ZnCuNiLiSb₂ (I2₁2₁2₁)
functional: r2SCAN+rVV10
crystal density: 7.01 g/cm^3
ΔE vs. competing phases: 49 meV per atom
E_coh per atom: 3.25 eV atom⁻¹
total DOS at the Fermi energy: 0.38 per eV per atom

MgSc₂N (R3̄m)
functional: r2SCAN meta-GGA
crystal density: 3.01 g/cm^3
ΔE vs. competing phases: 46 meV per atom
E_coh per atom: 4.71 eV atom⁻¹
total DOS at the Fermi energy: 0.49 per eV per atom

Ba24Th7PaSbS55 (Cm)
functional: r2SCAN+rVV10
crystal density: 4.70 g/cm^3
ΔE vs. competing phases: 34 meV per atom
E_coh per atom: 5.13 eV atom⁻¹

Ga8Ti7WO28 (P1)
functional: HSE06 hybrid DFT
crystal density: 4.53 g/cm^3

ilmenite-type LiTaO3 (R-3)
functional: r2SCAN meta-GGA
crystal density: 7.01 g/cm^3
ΔE vs. competing phases: 53 meV per atom
E_coh per atom: 6.50 eV atom⁻¹
measured: LiTaO3 (R3c): density 7.454 g/cm³

Cu5Hg4Si (Cmmm)
functional: r2SCAN meta-GGA
crystal density: 11.03 g/cm^3
ΔE vs. competing phases: 121 meV per atom
E_coh per atom: 2.52 eV atom⁻¹
total DOS at the Fermi energy: 0.30 per eV per atom

trivanadium heptoxide (Pmma)
functional: r2SCAN meta-GGA
crystal density: 3.57 g/cm^3
ΔE vs. competing phases: 66 meV per atom
E_coh per atom: 5.86 eV atom⁻¹
total DOS at the Fermi energy: 0.24 per eV per atom
measured: V3O7 (C2/c): density 3.58 g/cm³

Ir₄Cu₄CaBa₇O₂₄ (P2)
functional: r2SCAN+U
crystal density: 7.58 g/cm^3
ΔE vs. competing phases: 49 meV per atom

Al₂Ca₂Ge₂Te (P6₃mc)
functional: r2SCAN meta-GGA
crystal density: 3.93 g/cm^3
ΔE vs. competing phases: 55 meV per atom
E_coh per atom: 3.89 eV atom⁻¹

InAgGeS₄ (Pna2₁)
functional: r2SCAN meta-GGA
crystal density: 4.16 g/cm^3
ΔE vs. competing phases: 18 meV per atom
E_coh per atom: 3.48 eV atom⁻¹

Sn₂Zn₇MgPb₂O₈ (P1)
functional: r2SCAN+rVV10
crystal density: 6.79 g/cm^3
ΔE vs. competing phases: 131 meV per atom
E_coh per atom: 3.81 eV atom⁻¹
total DOS at the Fermi energy: 0.11 per eV per atom

Ir₂As (Fm3̄m)
functional: r2SCAN+rVV10
crystal density: 16.38 g/cm^3
ΔE vs. competing phases: 251 meV per atom
E_coh per atom: 6.11 eV atom⁻¹
total DOS at the Fermi energy: 0.27 per eV per atom